a slab model of the orthorhombic Pca21 HfO₂ (101) surface (free-standing, 8 cation layers) (polar axis along c, 3 O replaced by NH on each surface per 36 Å² cell) was studied in r²SCAN+rVV10 (remark: not checked against measurements; it may have no barrier to the lower form; only metastable), where its ECoN in cation layer 7 (numbered from the positive face of the polarization) equals 6.3 and its ECoN in cation layer 8 (numbered from the positive face of the polarization) equals 5.1.